Computed values

Sb3ScTe6 [R-3m], (0001) surface plane / r2SCAN+rVV10 / ionization energy 5.3 eV